{"formula": "Al5 Co4 Pt1", "sg": "P4/mmm", "xc": "r2SCAN meta-GGA", "E_form [eV per atom]": -0.62}
{"formula": "Ag1 Sc2 Zn1", "sg": "Cmcm", "xc": "DFT (PBEsol)", "E_form [eV per atom]": -0.34}